Q: What does PBEsol give for the band of the antisymmetric Hf-Cl stretch of Cl bonded to Hf (mixed with the motion of the slab's own bonds; one mode per cell) at the reacting site after the step N-H* + HfCl4 → N-HfCl3* + HCl on silicon (100)-(2×1) surface with one NH2 group and one hydrogen atom per dimer and the groups lined up on one side of the row (1.2 nm² cell) (remark: not checked against measurements; the product may have lower forms; less sure, as it couples to atoms that were held; rough, from few k-points)?
A: The infrared intensity per cell, sum of the two in-plane polarizations is 150 km/mol.